Computed values

## reaction 1/2 [Cu(iPr-amd)]2(g) + 7/2 [AlH(CH3)2]2(g) → CuAl2(s) + Al(iPr-amd)(CH3)2(g) + 4 Al(CH3)3(g) + 7/2 H2(g), iPr-amd: N,N'-diisopropylacetamidinate
RPBE//rev-vdW-DF2 results
remark: this method missed its lab check, putting depositions too far uphill
electronic reaction energy: -0.49 eV
reaction free energy with each gas at 1 bar (200 °C): -3.78 eV
reaction free energy with each gas at 1 bar (300 °C): -4.41 eV
reaction free energy with each gas at 1 bar (400 °C): -5.04 eV

## SiH(CH₃)₃* dissociation into SiH(CH₃)₂* and CH₃* on Mo(110) with 4.5 preadsorbed N(CH₃)₂ per nm², supercell area of 1.12 nm²
harmonic transition-state theory on r2SCAN+rVV10//rev-vdW-DF2 results
remark: the same calculation in rev-vdW-DF2 missed its lab check on clean surfaces' barriers; the layer rearranges into a higher form than its reference, and a lower one may exist; the barrier may be too low, as DFT didn't follow the whole path; may be too fast, as any rise to the separated fragments isn't counted
log10 of the forward rate constant in s⁻¹ (200 °C): -8.9
log10 of the forward rate constant in s⁻¹ (300 °C): -5.2
log10 of the forward rate constant in s⁻¹ (400 °C): -2.7
log10 of the reaction probability per collision from the gas (300 °C, if the layer doesn't block it): -18.0